DFT results

Formula; Theory; Remark; log10 of the upper-bound first-order rate constant (s⁻¹) in the high-pressure limit at 200 °C; log10 of the upper-bound first-order rate constant (s⁻¹) in the high-pressure limit at 300 °C; log10 of the upper-bound first-order rate constant (s⁻¹) in the high-pressure limit at 400 °C
gas-phase reaction HfI(NMe2)3 → Hf(NMe2)3 + I; a collision-limit estimate on ωB97M(2)//PBE0-D3(BJ); not checked against measurements; -28.5; -20.6; -15.0
gas-phase reaction Y(iBu)Cl2 → YCl2 + iBu; a collision-limit estimate on CCSD(T)//PBE0-D3(BJ); not checked against measurements; -12.2; -6.6; -2.7